Calculations on a bilayer of α-In2Se3-type Al2Se3 (fourfold side up) on α-In2Se3-type Al2Se3 (fourfold side down) midway between AbBcA BaCcB and AbBcA CbAaC stacking (sites lettered from the bottom, anions in capitals) with LDA (remark: not checked against measurements) yield an energy relative to AbBcA BaCcB stacking of 14.10 meV per unit cell and an interlayer spacing between the facing atomic planes of 3.262 Å.
Calculations on a bilayer of α-In2Se3-type In2Te3 (fourfold side up) on α-In2Se3-type In2Te3 (fourfold side down) midway between AbBcA BaCcB and AbBcA CbAaC stacking (sites lettered from the bottom, anions in capitals) with LDA (remark: not checked against measurements; a layer's own planes slip at some shifts, so it may keep its form only by symmetry) yield an energy relative to AbBcA BaCcB stacking of 37.76 meV per unit cell and an interlayer spacing between the facing atomic planes of 3.007 Å.